Crystal	Space group	System	Functional	Result
tetragonal YScInN$_{3}$ (110)	I4mm, No. 107	slab thickness = 7.1 Å	PBE	mean distance to the nearest neighbour 2.255 Å; distance between the film's outermost nuclei 4.822 Å; shortest distance between two atoms 2.161 Å
wurtzite InP (10$\bar{1}$0)	P6$_{3}$mc, No. 186	slab thickness = 10.9 Å	PBE	mean distance to the nearest neighbour 2.540 Å; distance between the film's outermost nuclei 9.053 Å; shortest distance between two atoms 2.477 Å
Ba2N	R-3m	(11-20) surface, 3.9 Å film	r2SCAN	mean distance to the nearest neighbour 2.495 Å; distance between the film's outermost nuclei 2.311 Å; shortest distance between two atoms 2.495 Å
dhcp Al (0001)	P6$_{3}$/mmc, No. 194	slab thickness = 4.7 Å	PBEsol	mean distance to the nearest neighbour 2.824 Å; distance between the film's outermost nuclei 2.380 Å; shortest distance between two atoms 2.824 Å
orthorhombic TaNbP$_{2}$ (100)	Imm2, No. 44	slab thickness = 10.0 Å	PBE	mean distance to the nearest neighbour 2.501 Å; distance between the film's outermost nuclei 8.402 Å; shortest distance between two atoms 2.461 Å
TiO2(B)	C2/m	(001) surface, 12.7 Å film	PBE	mean distance to the nearest neighbour 1.867 Å; distance between the film's outermost nuclei 11.02 Å; shortest distance between two atoms 1.791 Å
monoclinic Hf$_{2}$ZrS$_{3}$Se$_{3}$	Cm, No. 8	two-dimensional (2D) nanosheet, 1 layer thick	PBE+D3(BJ)	mean distance to the nearest neighbour 2.583 Å; height between the outermost atoms 3.273 Å; lattice constant a 3.684 Å; lattice constant b 19.09 Å
orthorhombic HfZr$_{2}$TiN$_{2}$ (010)	Amm2, No. 38	slab thickness = 11.4 Å	PBEsol	mean distance to the nearest neighbour 2.153 Å; distance between the film's outermost nuclei 10.43 Å; shortest distance between two atoms 2.079 Å
MoPt2	Immm	(001) surface, 4.1 Å film	PBEsol	mean distance to the nearest neighbour 2.724 Å; distance between the film's outermost nuclei 2.714 Å; shortest distance between two atoms 2.714 Å
pyrite-type RhTe$_{2}$ (001)	-	slab thickness = 9.6 Å	r2SCAN	mean distance to the nearest neighbour 2.624 Å; distance between the film's outermost nuclei 8.174 Å; shortest distance between two atoms 2.583 Å
TaNbC2	C2/m	(010) surface, 6.3 Å film	PBEsol	mean distance to the nearest neighbour 2.117 Å; distance between the film's outermost nuclei 4.705 Å; shortest distance between two atoms 2.063 Å
tetragonal rutile SnO$_{2}$ (001)	-	slab thickness = 4.8 Å	PBEsol	mean distance to the nearest neighbour 1.970 Å; distance between the film's outermost nuclei 3.395 Å; shortest distance between two atoms 1.955 Å